Crystal  Case  Method  Remark  Result
freestanding (100)-oriented antipolar Pbca ZrO$_{2}$ thin film with a thickness of 6 cation layers  indexed on a 10.1 × 5.3 × 5.1 Å cell, with 1 × (3 O replaced by 2 N) on each face per 27 Å² cell  one-shot HSE06 on r2SCAN+rVV10 orbitals and geometries  not checked against measurements; the k-mesh can miss a band edge  EA (bulk band edge, mean of both faces) 1.31 eV
unsupported 6-cation-layer (001) slab cleaved from ferroelectric o-Hf$_{0.5}$Zr$_{0.5}$O$_{2}$ (Pca21)  polar axis c, Hf and Zr in alternate planes, 1×2 cell, with 2 × (OH⁻ added on the positive face and H⁺ added on the negative face) per 53 Å² cell  one-shot HSE06 on r2SCAN+rVV10 orbitals and geometries  not checked against measurements; sensitive to the arrangement of H; the k-mesh can miss a band edge  electron affinity from the bulk CBM at the positive polar surface 1.71 eV; depth of the bulk conduction band minimum below the vacuum level of the negative polar face 0.75 eV
a free-standing (112) film of 8 cation layers cut from tetragonal (P42/nmc) HfO2  indexed on a 3.6 × 3.6 × 5.2 Å cell, bare  r2SCAN+rVV10  not checked against measurements; it may have no barrier to the lower form; only metastable; the k-mesh can miss a band edge  E$_{vac}$ − E$_{CBM}$(bulk) at the surface with the higher vacuum level 1.10 eV; electron affinity from the bulk CBM at the surface with the lower vacuum level 1.08 eV